Simulation summary

Crystal  Case  Method  Remark  Infrared band strength per cell for out-of-plane polarisation [km/mol]
Q³ α-cristobalite SiO2(101) surface (4.9 SiOH nm⁻²)  band of the O-H stretch of OH bonded to Hf and Si (one mode per cell) at the reacting site after the step O-Hf(NEtMe)(OH)2* + H2O → O-Hf(OH)3* + HNEtMe (earlier: Hf(NEtMe)4 binds at O-H and loses NEtMe as HNEtMe, then H2O replaces the grafted group's NEtMe with OH, releasing HNEtMe (twice)), 1.6 nm² cell  DFT-PBEsol  not checked against measurements; the product may have lower forms  20